α-cristobalite SiO2(101) with 4.9 Si-H per nm², reaction Si-H* + SiMe3(NMe2) → Si-SiMe3* + HNMe2 (SiMe3(NMe2) = (dimethylamino)trimethylsilane), 1.63 nm² cell by optB88-vdW//r²SCAN+rVV10 (remark: r2SCAN+rVV10 missed its lab check on barriers) → activation energy from the adsorbed state 1.81 eV, transition-state energy relative to the separated reactants 1.22 eV
H-terminated Si(001)-(2×1) with rebonded SB steps, reaction H(g) + H* → H2(g) (abstraction by a radical) at a surface Si atom that is rebonded to a step, 4.73 nm² cell by r²SCAN+rVV10 (remark: this method missed its lab check on barriers; no saddle was found) → ΔE‡ (from the start of the path) 0.00 eV